{"compound": "Co3RuO6", "space_group": "R3, #146", "method": "r2SCAN+U", "density [g/cm^3]": 6.26, "formation energy with respect to competing phases [meV atom⁻¹]": 63}
{"compound": "NaPrTc2O6", "space_group": "Pmn21, #31", "method": "r2SCANh", "remark": "4f moments left out", "net spin moment [Bohr magnetons per atom]": 0.00}
{"compound": "LuYTa2O8", "space_group": "C2, #5", "method": "PBE0", "E_form [eV/atom]": -3.39}
{"compound": "KAlH3", "space_group": "R-3m", "method": "r2SCAN", "average volume per atom [Å³ per atom]": 20.2}
{"compound": "Zr6FeSb2", "space_group": "P-62m", "method": "r2SCAN", "density [g/cm^3]": 7.26, "formation energy with respect to competing phases [meV atom⁻¹]": -4, "E_coh per atom [eV/atom]": 5.42, "DOS(EF) [per eV per atom]": 0.64}
{"compound": "BOF", "space_group": "Pca21, #29", "system": "start: r²SCAN", "method": "G0W0 from r2SCAN", "minimum direct band gap Eg (G0W0 on r2SCAN) [eV]": 13.46, "Eg,dir − Eg (G0W0 on r2SCAN) [eV]": 0.00}
{"compound": "CsCuF3", "space_group": "I4/mcm, #140", "method": "r2SCAN", "density [g/cm^3]": 5.14, "formation energy with respect to competing phases [meV atom⁻¹]": -5, "E_coh per atom [eV/atom]": 3.80}
{"compound": "BaHgPb", "space_group": "P3m1, #156", "method": "r2SCAN", "E_form [eV/atom]": -0.60}